Simulation summary

Q: What does MACE-MPA-0 (machine-learned potential) give for tetragonal Cd4SnS5 (I4/mmm)?
A: The average volume per atom is 21.6 Å^3/atom.

Task: estimate the HSE06 hybrid DFT result for orthorhombic PbClBr (Pnma).
Answer: average volume per atom 28.9 Å^3/atom

Task: estimate the DFT (PBEsol) result for tetragonal TaMn5Al4 (P4/mmm).
Answer: average volume per atom 12.7 Å^3/atom

Q: What does EAM (force field) give for hexagonal Ni5Al (P-62m)?
A: The average volume per atom is 10.9 Å^3/atom.